First-principles data

Calculations on Sc2Co3Ga [R-3m] with PET-OMat-S (machine-learned potential) yield a bulk modulus of 128 GPa.
Calculations on ZrMoS4 [Cm] with HSE06+D3(BJ) yield a bulk modulus of 57 GPa.